Calculations on oxygen vacancy in 2:1:2 amorphous In-Ga-Zn oxide (In:Ga:Zn cation ratio) (sample size 27 (sites that can act as electron traps), Fermi level at E_C) with HSE06 (relaxed in HSE06) (remark: a learned potential made the glass; not checked against measurements) yield a share of sites whose stable charge is 0 of 19 %.